Simulation summary

CoAs₂ (cobalt diarsenide) (space group No. 2), neutral arsenic vacancy defect (site 2 of 2), 36-atom supercell; PBEsol; mean outward relaxation of the nearest neighbours around the defect: 0.061 angstrom; largest displacement of a host atom: 0.139 angstrom
Ag (metallic silver) (space group No. 225), neutral silver vacancy, 27-atom supercell; PBEsol; mean outward relaxation of the nearest neighbours around the defect: -0.032 angstrom; largest displacement of a host atom: 0.032 angstrom
Mo2S3Te (space group P3m1), neutral S vacancy (site 2 of 3), 24-atom cell; rVV10; mean outward relaxation of the nearest neighbours around the defect: -0.010 angstrom; largest displacement of a host atom: 0.084 angstrom
ordered Cd₀.₂Zn₀.₈Se (space group No. 8), neutral cadmium on the zinc site (site 2 of 4), 30-atom supercell; PBEsol; mean outward relaxation of the nearest neighbours around the defect: 0.148 angstrom; largest displacement of a host atom: 0.158 angstrom